Simulation summary

Crystal; Symmetry; System; Functional; Atomic volume [Å³/atom]
TaSbO5; #107; at 3 GPa; DFT (PBE); 18.6
Ge15Si; P3m1; +2.4% biaxial strain in the (0001) plane; SCAN; 23.5
2H-Si0.5Ge0.5; -; -; GFN1-xTB (tight binding); 23.2
HfMo2N3; #194; -; DFT (PBE); 10.7
Ag2ZnSiSe4; #5; C2 ordering; DFT (PBE); 25.4
MgZnO2; Pm; -1% biaxial strain in the (010) plane; PET-OMAD-S (machine-learned potential); 11.8
In3NAs2; #44; -; PET-OMAD-S+D3(BJ) (machine-learned potential); 22.6
Mg3SeTe2; #44; +1.5% biaxial strain parallel to (010); DFT (PBEsol); 31.3
AlInPAs; R3m; -0.8% biaxial strain in the (11-20) plane; DFT-LDA; 23.3
W8CoNiSi2; #89; -; MACE-MPA-0 (machine-learned potential); 14.2
In8Te3Se3S2; #156; uniaxial strain ∥ [1-100]: +1.2%; PET-OMat-S+D3(BJ) (machine-learned potential); 31.0
ordered Sn0.75Si0.25C; #215; +1.2% biaxial strain parallel to (001); PET-OMat-S (machine-learned potential); 14.9